First-principles data

formula & symmetry & case & functional & remark & result \\
\hline
vanadium aluminium carbide & No. 194 & vacancy-assisted Sb migration, on the Al sublattice, in a pair with one Al vacancy & r²SCAN & not checked against measurements; activation energies built on it missed their lab check & Em in the (001) plane 0.91 eV; peak energy of the highest impurity–vacancy exchange step, measured from the most strongly bound impurity–vacancy pair 0.58 eV \\
diffusion of the pair of substitutional B and a vacancy on Si sites along the (011) twin boundary in C54 TiSi2 & - & a < b < c & GGA-PBEsol & not checked against measurements & migration energy barrier in the [100] direction 1.23 eV; migration energy barrier in the [01-1] direction 0.88 eV; minimum migration barrier over directions, relative to the bulk value -0.08 eV; migration barrier in the easiest direction minus the bulk's, plus the segregation energy -0.65 eV \\
diffusion of the pair of substitutional Al and a vacancy on Ti sites along the Σ11 (113)[1-10] symmetric tilt grain boundary in rock-salt TiN & - & - & r²SCAN & not checked against measurements & migration energy barrier in the [33-2] direction 3.06 eV \\
hexagonal lanthanum(III) oxide & No. 164 & Pd diffusing interstitially, path: the lowest for long-range travel within one plane, charge 0 & GGA-PBEsol & not checked against measurements & diffusion barrier 0.08 eV \\
nickel disilicide & No. 225 & vacancy-assisted Cd migration, on the Si sublattice, in a pair with one Si vacancy & PBEsol on r2SCAN geometries & not checked against measurements; an upper bound; activation energies built on it missed their lab check & migration barrier in all three dimensions 1.12 eV; peak energy of the highest impurity–vacancy exchange step, measured from the most strongly bound impurity–vacancy pair 0.48 eV \\
nickel monoaluminide & No. 221 & vacancy-assisted Sn migration, from substitutional Sn on the Ni sublattice plus an Ni vacancy, the most stable pair having Sn on an Al site & optB86b-vdW on r2SCAN geometries & not checked against measurements; an upper bound; activation energies built on it missed their lab check & migration barrier in all three dimensions 2.40 eV; peak energy of the highest impurity–vacancy exchange step, measured from the most strongly bound impurity–vacancy pair 1.26 eV \\
N3Ta4 & No. 139 & Ge diffusing interstitially, NaCl-derived structure with ordered structural vacancies & r²SCAN & not checked against measurements; the ideal crystal is unstable in this method; a lower path may be missing & Em in the (001) plane 4.85 eV; upper-bound activation energy for migration in three dimensions 5.56 eV; formation energy of the highest transition state for Ge migration, referenced to bulk Ge 9.33 eV \\
C-type yttrium(III) oxide & - & diffusion of the In_Y-V_Y complex, path: the lowest for long-range travel, charge -3 & r²SCAN & not checked against measurements & diffusion barrier 2.43 eV \\
titanium carbosilicide & No. 194 & vacancy-assisted Sc migration, on the Si sublattice, in a pair with one Si vacancy & PBEsol on r2SCAN geometries & not checked against measurements; activation energies built on it missed their lab check & Em in the (001) plane 0.96 eV; peak energy of the highest impurity–vacancy exchange step, measured from the most strongly bound impurity–vacancy pair 0.87 eV \\
diffusion of the pair of substitutional Ge and a vacancy on Si sites in bulk C11b WSi2 & - & - & RPBE & not checked against measurements & migration barrier Em 0.75 eV \\
iridium monosilicide & No. 62 & vacancy-assisted Pt migration, substitutional on the Si site, paired with a Si vacancy, b < a < c setting & RPBE on r2SCAN geometries & not checked against measurements; an upper bound; activation energies built on it missed their lab check & diffusion barrier along [010] 0.72 eV; upper-bound activation energy for migration in three dimensions 1.79 eV; peak energy of the highest impurity–vacancy exchange step, measured from the most strongly bound impurity–vacancy pair 0.18 eV \\
ditantalum carbide & No. 164 & vacancy-assisted Hf migration, on the Ta sublattice, in a pair with one Ta vacancy & PBEsol on r2SCAN geometries & not checked against measurements; activation energies built on it missed their lab check & Em in the (001) plane 3.47 eV; upper-bound activation energy for migration in three dimensions 5.92 eV; peak energy of the highest impurity–vacancy exchange step, measured from the most strongly bound impurity–vacancy pair 2.16 eV \\
nickel & - & diffusion of the Re_Ni-V_Ni complex, path: the lowest for long-range travel & RPBE & - & diffusion barrier 1.65 eV \\
ruthenium monosilicide & No. 221 & vacancy-assisted Mn migration, on the Ru sublattice, in a pair with one Ru vacancy & PBEsol on r2SCAN geometries & not checked against measurements; an upper bound; sensitive to the numerical settings; activation energies built on it missed their lab check & migration barrier in all three dimensions 4.32 eV; peak energy of the highest impurity–vacancy exchange step, measured from the most strongly bound impurity–vacancy pair 4.32 eV \\
Hf & P63/mmc & La migration by the vacancy mechanism, on Hf's site, paired with a vacancy of Hf & r²SCAN & not checked against measurements & migration barrier in all three dimensions 1.29 eV; peak energy of the highest impurity–vacancy exchange step, measured from the most strongly bound impurity–vacancy pair 0.12 eV; solute–vacancy binding enthalpy at 0 K (positive when the pair is bound) 0.62 eV \\
Al3Ru2 & No. 139 & vacancy-assisted In migration, on the Al sublattice, in a pair with one Al vacancy & PBEsol on r2SCAN geometries & not checked against measurements; an upper bound; activation energies built on it missed their lab check & Em in the (001) plane 1.29 eV; upper-bound activation energy for migration in three dimensions 3.78 eV; peak energy of the highest impurity–vacancy exchange step, measured from the most strongly bound impurity–vacancy pair 0.57 eV \\